{"formula": "L12 TiPd3", "sg": "Pm-3m", "case": "-2% biaxial strain in the (111) plane", "xc": "optPBE-vdW", "density of states within about 0.2 eV of the Fermi energy [states/eV per atom]": 0.639, "⟨vF⟩ [10⁵ m/s]": 2.036, "energy difference ΔE with respect to the unstrained lattice [meV atom⁻¹]": 14.70, "direction-averaged in-plane stress σip (positive for tension) [GPa]": -8.027}